First-principles data

Formula  Space group  Theory  Average electron effective mass [m_0]
CsNa2BN2  No. 139  r2SCAN  0.45
silver rhenium oxide AgReO4  No. 31  r2SCAN  2.80
barium tantalum nitride Ba5TaN5  No. 57  r2SCAN  0.52
Ho(SO4)(OH)  No. 14  r2SCAN  1.70
barium tungsten fluoride Ba2WF8  No. 12  r²SCAN+U  27.00
beryllium fluoride BeF2  No. 180  r2SCAN  0.68
intermetallic Sr2HoPaBi4  No. 10  r²SCAN+rVV10  2.90
Cs2GaBSe4  No. 5  r²SCAN+rVV10  0.82
sodium cadmium gallium fluoride NaCd2GaF8  No. 65  r2SCAN  0.51
CuAsO4  No. 12  r²SCAN+rVV10  5.50
Tl2Pb(TeO3)2  No. 166  r²SCAN+rVV10  0.51
YbGeBr4  P2/m  r²SCAN+rVV10  0.79
Rb2KTlCl4  P2/m  r²SCAN+rVV10  0.70
sodium chromium hafnium sulfide Na2Cr2HfS6  No. 12  r2SCAN  3.10
C10H11Br3N4NiO  No. 2  r²SCAN+rVV10  5.10
Hf(SeO4)2  P-3m1  r²SCAN+rVV10  0.58
Sr2Mg(OH)6  No. 14  r2SCAN  0.45
silver cadmium indium sulfide AgCd2InS4  No. 121  r²SCAN+rVV10  0.15
LiBa2UTe5  Cmc21  r²SCAN+rVV10  3.40
palladium scandium fluoride PdScF6  No. 2  r2SCAN  7.00
SnGe2Br6  No. 164  r²SCAN+rVV10  0.47
NaLiCu2O4  Cm  r2SCAN  1.10
magnesium cobalt chromium sulfide MgCoCrS4  No. 74  r2SCAN  0.78
cesium calcium cadmium phosphide Cs2CaCdP2  No. 115  r²SCAN+rVV10  0.27